Calculated properties

[PET-OMAD-S (machine-learned potential)] InAl2As3 (space group Imm2): elastic-constant Debye temperature T_D = 300.5 K
[PBEsol] ScCa2BiO6 (space group R3): bulk elastic modulus = 132 GPa
[PBEsol+DMFT] WMoS4 (space group Amm2): maximum long-time d-shell magnetic moment in the paramagnetic phase = 0.032 μB, largest unscreened (instantaneous) d-shell local moment = 1.719 μB
[HSE06] Sr2RuAlO6 (space group Fm-3m) (remark: not the ground state): volume per atom = 11 Å^3/atom
[HSE06] L12 CrNi3 (space group Pm-3m) (remark: doubtful): volume per atom = 12 Å^3/atom
[PBEsol] HfRuIrAl (space group F-43m): volume per atom = 15 Å^3/atom
[PBEsol] Ba2HfSe4 (space group I4/mmm), +1.5% biaxial strain in the (001) plane, other dimensions held: min. optical phonon freq. at Γ (imag. as negative) = -25.39 cm-1
[PBEsol] Sc2TiO (space group Cmmm): formation enthalpy = -1.5 eV/atom
[DD-r2SCANH] CuAg3Si2Se6 (space group P1), at 1 GPa: computed minimum direct energy gap = 1.961 eV
[MACE-MPA-0 (machine-learned potential)] CaYPd4Mg2 (space group P-6m2): C44 = 30.65 GPa, ν (Hill average) = 0.297, v_L (polycrystal) = 3.991 km/s, polycrystalline transverse sound velocity = 2.145 km/s, elastic-constant Debye temperature T_D = 261.2 K
[PBEsol] CsRbLi2Zn2O4 (space group C222), -1% uniaxial strain along [001]: min. optical phonon freq. at Γ (imag. as negative) = 45.96 cm-1, average ε_∞ = 3.770, mean long-wavelength refractive index = 1.942
[HSE06] WTiNb2C4 (space group Pmm2), on the lattice of WTiMo2C4: average DOS within approximately ±0.2 eV of the Fermi level = 0.335 states/eV per atom
[HSE06] HgSe (mercury selenide) (space group P42/mnm): formation enthalpy = -0.3 eV/atom; vs expt.: HgSe (cubic, F-43m): formation enthalpy -59 kJ/mol
[MACE-MPA-0 (machine-learned potential)] Ce2TeH4 (space group R-3m): volume per atom = 15 Å^3/atom
[r2SCAN] SrLaAg2As2 (space group P-3m1): volume per atom = 25 Å^3/atom
[LDA] MnFeNiGa (space group F-43m), at 10 GPa: volume per atom = 11 Å^3/atom
[r2SCAN+D4] La3O4Br (space group P4/mmm) (remark: doubtful): direction-averaged hole mass m_h (harmonic mean) = 1.929 m0
[PBEsol] Sn2GeSi2C (space group Cm): volume per atom = 21 Å^3/atom
[HSE06] CoCuAl4 (space group R-3m): average DOS within approximately ±0.2 eV of the Fermi level = 0.368 states/eV per atom, shear modulus (VRH average) = 47.52 GPa, Hill-averaged Young's modulus = 124.2 GPa, C11 = 176.9 GPa, C12 = 61.59 GPa, C13 = 79.62 GPa
[PET-OMat-S (machine-learned potential)] In4AlGaN6 (space group Pm), +2% uniaxial strain along [100], other dimensions held: min. optical phonon freq. at Γ (imag. as negative) = 81.55 cm-1
[MACE-MPA-0 (machine-learned potential)] Mo7Cu (space group P4/mmm): formation enthalpy = 0.1 eV/atom
[PBEsol] defect chalcopyrite cobalt thiogallate: min. optical phonon freq. at Γ (imag. as negative) = 115.6 cm-1
[PBEsol] Al6N5As (space group P31m): effective mass of electrons = 0.26 m0
[PBEsol] Rb2AgAuTe2 (space group P-6m2): shear modulus (VRH average) = 15.09 GPa, Hill-averaged Young's modulus = 38.66 GPa, C11 = 77.32 GPa, C12 = 42.29 GPa, C13 = 10.75 GPa, C33 = 29.17 GPa
[PET-MAD-S 1.6+D3(BJ) (machine-learned potential)] InGaSTe (space group P-3m1): shear modulus (VRH average) = 16.76 GPa, Hill-averaged Young's modulus = 42.08 GPa, C11 = 67.30 GPa, C12 = 21.21 GPa, C13 = 13.44 GPa, C33 = 39.15 GPa
[SevenNet-l3i5 (machine-learned potential)] Zr3In3Al2 (space group P-62m) (remark: doubtful: it relaxed to a cell whose proportions differ from the given one's by over 8%): formation enthalpy = -0.3 eV/atom
[HSE06] Sn6SiO8 (space group F-43m), at 2.5 GPa (remark: without LO-TO splitting): highest Γ-point phonon frequency = 868 cm-1
[r2SCAN] NaYIn2Br6 (space group R3): volume per atom = 35 Å^3/atom
[PET-MAD-S 1.6 (machine-learned potential)] CaPbSO6 (space group P312): volume per atom = 12 Å^3/atom
[PET-OMat-S (machine-learned potential)] Mn4Ni4BiSb3 (space group P-43m): bulk elastic modulus = 95 GPa
[PBEsol] AgZnInS3 (space group Cm): bulk elastic modulus = 67 GPa
[r2SCAN] InAl3Sb4 (space group Pmm2), -0.8% uniaxial strain along [100]: volume per atom = 31 Å^3/atom